Computed values

Compound  Space group  Method  Remark  Result
IrVO3  R3c  r2SCAN+U  -  maximum local moment m_max 1.57 μ_B; magnetisation μ0M 0.44 T; ferromagnetic stabilization energy relative to the lowest competing magnetic order 2 meV per magnetic atom
monoclinic Bi2FeW  C2/m  r2SCAN+rVV10  -  maximum local moment m_max 2.65 μ_B; magnetisation μ0M 0.00 T; absolute spin polarisation at the Fermi level 0.00 %
LaF  P-3m1  r²SCAN  -  maximum local moment m_max 0.26 μ_B; magnetisation μ0M 0.00 T; ferromagnetic stabilization energy relative to the lowest competing magnetic order -74 meV per magnetic atom
monoclinic MnGeSi2N5  Cm  r²SCAN  -  maximum local moment m_max 3.14 μ_B; magnetisation μ0M 0.00 T; ferromagnetic stabilization energy relative to the lowest competing magnetic order -91 meV per magnetic atom
rhombohedral Ti3ScSb4  R-3m  r2SCAN+rVV10  -  maximum local moment m_max 0.77 μ_B; magnetisation μ0M 0.00 T; absolute spin polarisation at the Fermi level 0.00 %
monoclinic RuNiW  P2_1/m  r²SCAN  the magnetic order is undecided  maximum local moment m_max 0.37 μ_B; magnetisation μ0M 0.08 T; absolute spin polarisation at the Fermi level 1 %; ferromagnetic stabilization energy relative to the lowest competing magnetic order 0.0 meV per magnetic atom
LiCrHP2O7  P-1  r2SCAN+U  -  maximum local moment m_max 3.11 μ_B; magnetisation μ0M 0.00 T; ferromagnetic stabilization energy relative to the lowest competing magnetic order -2 meV per magnetic atom
hexagonal MoV2S6  P6_3/mcm  r2SCAN+rVV10  the magnetic order is undecided  maximum local moment m_max 0.61 μ_B; magnetisation μ0M 0.12 T; absolute spin polarisation at the Fermi level 73 %; ferromagnetic stabilization energy relative to the lowest competing magnetic order 0.0 meV per magnetic atom